DFT results

Q: What does HSE06@PBE give for Mo$_{3}$WS$_{5}$Se$_{3}$ in Pm (+3% [010] uniaxial strain)?
A: The calculated smallest direct gap is 1.793 eV.

Q: What does r2SCAN+rVV10 give for Al$_{3}$PAsSb in Imm2 (lattice parameters set to Ga$_{3}$PAsSb values)?
A: The calculated smallest direct gap is 1.527 eV.

Task: estimate the DFT-PBE result for Ta2SbVO10 in Pm.
Answer: calculated smallest direct gap 1.332 eV

Task: estimate the DFT-PBEsol result for GeSi2O6 in C222 (+1% uniaxial strain along [100]).
Answer: calculated smallest direct gap 4.653 eV